First-principles data

With r2SCAN meta-GGA, we obtain for ScRhZn<sub>4</sub> (space group #216) ([001] axis strained uniaxially by +2.4%) (remark: doubtful) a static dielectric constant κ of 59.5.
With DFT (PBEsol), we obtain for AlSe (space group #58) a static dielectric constant κ of 9.8.
Calculations on Cd<sub>3</sub>SnSe<sub>4</sub> (space group #121) with DFT (PBEsol) yield a static dielectric constant κ of 13.2.
Calculations on Ti<sub>2</sub>Rh<sub>2</sub>SbAs (space group #115) with r2SCAN meta-GGA (remark: doubtful) yield a static dielectric constant κ of 25.6.
With r2SCAN+D3(BJ), we obtain for Na<sub>2</sub>PdH<sub>6</sub> (space group #225) ([001] axis strained uniaxially by +3%) a static dielectric constant κ of 6.8.
When CsNO3 (phase not stated) is measured, the static permittivity is 9.4 (in the basal plane, 298 K, at 500 kHz). With r2SCAN+D3(BJ), we obtain for CsNO<sub>3</sub> (space group #59) a static dielectric constant κ of 5.4.
Calculations on K<sub>2</sub>ZnGeO<sub>4</sub> (space group #82) with r2SCAN meta-GGA yield a static dielectric constant κ of 8.9.
With DFT (PBEsol), we obtain for MgZr<sub>2</sub>O<sub>5</sub> (space group #63) a static dielectric constant κ of 13.6.
Calculations on LuTaN<sub>2</sub>O (space group #26) with r2SCAN meta-GGA yield a static dielectric constant κ of 35.3.
With DFT-LDA, we obtain for BaBiAsO<sub>6</sub> (space group #149) (using the SrBiAsO<sub>6</sub> cell parameters) a static dielectric constant κ of 13.0.
With DFT (PBEsol), we obtain for CaHe2TiF6 (space group Fm-3m) a static dielectric constant κ of 6.7.
With r2SCAN+D4, we obtain for ordered Al<sub>0.75</sub>In<sub>0.25</sub>N (space group #215) a static dielectric constant κ of 8.9.
Calculations on Mg<sub>4</sub>ZnS<sub>2</sub>Se<sub>3</sub> (space group #44) with r2SCAN meta-GGA yield a static dielectric constant κ of 7.0.
Calculations on Pb<sub>2</sub>Ti<sub>3</sub>O<sub>8</sub> (space group #12) ((010) biaxial strain, ε<sub>∥</sub> = +1.5%, ε<sub>⊥</sub> = 0) with DFT (PBEsol) yield a static dielectric constant κ of 100.0.
With r2SCAN+D4, we obtain for Na3AuTe2 (space group R-3c) a static dielectric constant κ of 8.8.
With DFT (PBEsol), we obtain for NaLaSrSSe2 (space group Cmcm) a static dielectric constant κ of 19.4.
Calculations on LaLu<sub>3</sub>O<sub>4</sub>F<sub>4</sub> (space group #44) with DFT (PBEsol) yield a static dielectric constant κ of 23.7.
With DFT (PBEsol), we obtain for CaZnSSe (space group #25) a static dielectric constant κ of 8.6.
Calculations on Mg3Hf2TiIr3Al3 (space group Imm2) (+1.5% biaxial strain in the (001) plane) with DFT (PBEsol) (remark: doubtful) yield a static dielectric constant κ of 38.2.
With r2SCAN meta-GGA, we obtain for BeZnSe<sub>2</sub> (space group #31) a static dielectric constant κ of 8.6.
With DFT (PBEsol), we obtain for AgVF<sub>6</sub> (space group #12) ([010] axis strained uniaxially by +2%) (remark: doubtful) a static dielectric constant κ of 8.0.
Calculations on Be2Mg2Se3Te (space group R3m) (+2% uniaxial strain along [1-100]) with r2SCAN meta-GGA yield a static dielectric constant κ of 8.8.
With DFT (PBEsol), we obtain for Ba<sub>2</sub>SrCaO<sub>4</sub> (space group #10) a static dielectric constant κ of 52.4.
Calculations on ordered MgS<sub>0.8</sub>Te<sub>0.2</sub> (space group #82) with DFT (PBEsol) yield a static dielectric constant κ of 7.2.
Calculations on Na<sub>2</sub>PbCdCl<sub>6</sub> (space group #146) with r2SCAN meta-GGA yield a static dielectric constant κ of 9.9.
With DFT (PBEsol), we obtain for Li<sub>2</sub>AgAl<sub>3</sub>Te<sub>6</sub> (space group #157) (remark: doubtful) a static dielectric constant κ of 19.7.
With r2SCAN meta-GGA, we obtain for In<sub>2</sub>PbCl<sub>6</sub> (space group #146) (using the In<sub>2</sub>PbBr<sub>6</sub> cell parameters) a static dielectric constant κ of 14.8.
With DFT (PBEsol), we obtain for Ba<sub>2</sub>SrSO<sub>6</sub> (space group #225) a static dielectric constant κ of 16.7.
Calculations on ZnHfN2 (space group I-42d) (+1.6% biaxial strain in the (001) plane) with r2SCAN meta-GGA yield a static dielectric constant κ of 11.5.
With DFT (PBEsol), we obtain for Mg<sub>2</sub>CdZnTe<sub>4</sub> (space group #8) a static dielectric constant κ of 9.6.
Calculations on Ca2C3 (space group Pnnm) with DFT (PBEsol) yield a static dielectric constant κ of 11.5.
With DFT (PBEsol), we obtain for monoclinic AgCNS a static dielectric constant κ of 13.1.